O vacancy with added N near the amorphous HfO2/amorphous InGaZn4O7 interface (at a depth of 1.8 Å in amorphous InGaZn4O7 from interface 1) was studied in HSE06 (remark: one site in one model; the defect moves or rebonds away from this site; includes a wider rearrangement of the stack; this method missed its lab check), where its (+5/+4) charge transition level above the a-InGaZn4O7 VBM equals 1.19 eV.
Within r2SCAN, O-site C near the a-Al2O3/a-InGaZn4O7 interface (at a depth of 1.9 Å in amorphous InGaZn4O7 from interface 1) (remark: one site in one model; one charge is only metastable; the glass itself may hold the carrier; includes a wider rearrangement of the stack; an unsure charge correction; the same calculation in HSE06 missed its lab check) is found to have a (+6/+4) charge transition level above the a-InGaZn4O7 VBM of 1.93 eV and a (+6/-2) charge transition level above the a-InGaZn4O7 VBM of 1.47 eV.